First-principles data

Crystal & Space group & Case & Method & Remark & Result \\
\hline
PbTe$_{2}$ & Pa$\bar{3}$, #205 & (0 0 1) surface, t$_{film}$ = 11.4 Å & r2SCAN & - & IP 4.38 eV \\
In$_{5}$Au$_{3}$Sb & Imm2, #44 & (0 1 0) surface, t$_{film}$ = 13.9 Å & WC & - & WF 4.23 eV \\
ZrNi3Ge2Si2 & Pm & neutral Ni-on-Zr antisite, 32-atom cell & PBEsol & - & N(E) within ~0.4 eV of E$_{F}$ 0.499 states/eV per atom \\
HgBa$_{2}$S$_{3}$ & Pnma, #62 & substitutional P impurity at the S site (site 3 of 3), 4.17% P-doped & LDA & - & net spin magnetic moment per cell 1 μ_B; maximum spin magnetic moment on a single atom 0.533 μ_B \\
Pd4As & P-421c & (001) surface, 11.3 Å film & PBEsol & - & N(E) within ~0.2 eV of E$_{F}$ 0.633 states/eV per atom \\
TiAu & - & (100) film, about 14 Å thick, with Pt for the outermost Au & PBEsol & doubtful & net magnetization 0.08 μB/atom \\
Ni$_{5}$Ir$_{4}$ & I4/mmm, #139 & - & vdW-DF2 & - & N(E) within ~0.2 eV of E$_{F}$ 1.565 states/eV per atom \\
GeSi$_{15}$ & R3, #146 & - & GFN1-xTB (tight binding) & - & N(E) within ~0.4 eV of E$_{F}$ 0.234 states/eV per atom \\
Pd$_{3}$PtCa$_{2}$Si$_{4}$ & P$\bar{4}$m2, #115 & neutral Ca on the Pd site (4-fold site), relative to the pure elements, supercell of 40 atoms & SCAN+rVV10 & doubtful: it includes the strain energy of another functional's geometry & energy of formation 1.81 eV \\
tetragonal Mn$_2$CuCoSe$_4$ & P$\bar{4}$2m & - & PBEsol & doubtful & net magnetization 0.75 μB/atom \\
Hg$_{2}$Cd$_{2}$SeTe$_{3}$ & Pmm2, #25 & neutral Te vacancy defect (site 2 of 2), relative to the pure elements, supercell of 32 atoms & r2SCAN+D3(BJ) & - & energy of formation 2.13 eV \\
BiCdBaF & P4/nmm, #129 & (1 0 0) surface, t$_{film}$ = 9.3 Å & PBEsol & - & IP 2.95 eV \\
TaSe2 & P-6m2 & - & rVV10 & - & N(E) within ~0.4 eV of E$_{F}$ 0.689 states/eV per atom \\
Rb$_{2}$TeCl$_{2}$Br$_{4}$ & I4/m, #87 & (1 0 1) surface, t$_{film}$ = 6.1 Å & PBEsol & - & calculated E$_{g}$ 2.39 eV \\
Ga$_{4}$BAs$_{3}$Sb$_{2}$ & R3m, #160 & neutral H in an interstitial position, 40-atom simulation cell & HSE06 & - & calculated E$_{LUMO}$ − E$_{HOMO}$ 0.119 eV \\
Mo$_{2}$Nb$_{2}$CN$_{3}$ & P2/m, #10 & (1 1 0) surface, t$_{film}$ = 12.7 Å & r2SCAN & - & WF 3.71 eV \\